Simulation summary

compound & space group & case & method & remark & result & experiment \\
\hline
GeCO4 & F-43m, no. 216 & - & PBE+U & - & lowest q = 0 optical phonon frequency ν_opt (minus sign if imaginary) -262.3 cm⁻¹; direction-averaged optical dielectric constant 2.696; directionally averaged long-wavelength refractive index 1.642; optical birefringence (extraordinary minus ordinary) 0.000 & - \\
cuprite (dicopper oxide) & - & +1.5% biaxial strain in the (001) plane & PBE & - & lowest q = 0 optical phonon frequency ν_opt (minus sign if imaginary) 64.19 cm⁻¹ & - \\
ZrSi2Ge3 & I-4m2, no. 119 & - & SevenNet-l3i5 (machine-learned potential) & - & lowest q = 0 optical phonon frequency ν_opt (minus sign if imaginary) 32.18 cm⁻¹ & - \\
ordered Ba0.5Ca0.5TiO3 & P4/mmm, no. 123 & +1.5% biaxial strain in the (001) plane & rigid-ion Morse (force field) & - & lowest q = 0 optical phonon frequency ν_opt (minus sign if imaginary) 89.12 cm⁻¹ & - \\
Mg2Cl3Br & P3m1 & - & LDA & - & lowest q = 0 optical phonon frequency ν_opt (minus sign if imaginary) 30.96 cm⁻¹ & - \\
KCdSb & P4/nmm, no. 129 & +1.5% uniaxial strain along [110] & AM05 & doubtful & lowest q = 0 optical phonon frequency ν_opt (minus sign if imaginary) 36.35 cm⁻¹ & - \\
wurtzite cadmium(II) selenide & - & - & PET-OMat-S+D3(BJ) (machine-learned potential) & - & lowest q = 0 optical phonon frequency ν_opt (minus sign if imaginary) 31.93 cm⁻¹ & - \\
W3Ag & P2/m, no. 10 & - & PET-OMAD-S (machine-learned potential) & - & lowest q = 0 optical phonon frequency ν_opt (minus sign if imaginary) 41.68 cm⁻¹ & - \\
wurtzite indium monophosphide & - & -1.6% uniaxial strain along [1-100] & PBEsol & - & lowest q = 0 optical phonon frequency ν_opt (minus sign if imaginary) 49.58 cm⁻¹ & - \\
Li2MnO2 & P-3m1 & +0.5% uniaxial strain along [0001] & rigid-ion Morse (force field) & - & lowest q = 0 optical phonon frequency ν_opt (minus sign if imaginary) 211.7 cm⁻¹ & - \\
AlTaCl8 & P2, no. 3 & - & PET-OMat-S+D3(BJ) (machine-learned potential) & - & lowest q = 0 optical phonon frequency ν_opt (minus sign if imaginary) 50.49 cm⁻¹ & - \\
wurtzite AlN & P63mc & - & PBEsol & - & lowest q = 0 optical phonon frequency ν_opt (minus sign if imaginary) 235.0 cm⁻¹; direction-averaged optical dielectric constant 4.573; directionally averaged long-wavelength refractive index 2.138; optical birefringence (extraordinary minus ordinary) 0.054 & electronic permittivity = 4.6, refractive index = 2.15 (at 413.3 nm) \\
YTe (yttrium monotelluride) & P-6m2, no. 187 & - & PBE & - & lowest q = 0 optical phonon frequency ν_opt (minus sign if imaginary) 153.2 cm⁻¹ & - \\
ordered Ba0.5Ca0.5ZrO3 & Cmcm, no. 63 & - & MACE-MPA-0 (machine-learned potential) & - & lowest q = 0 optical phonon frequency ν_opt (minus sign if imaginary) 55.94 cm⁻¹ & - \\
ordered W0.5Mo0.5O3 & P21, no. 4 & - & PET-OMAD-S (machine-learned potential) & - & lowest q = 0 optical phonon frequency ν_opt (minus sign if imaginary) 62.36 cm⁻¹ & - \\
HfZrSO & P3m1, no. 156 & - & SevenNet-0 (machine-learned potential) & - & lowest q = 0 optical phonon frequency ν_opt (minus sign if imaginary) 80.85 cm⁻¹ & - \\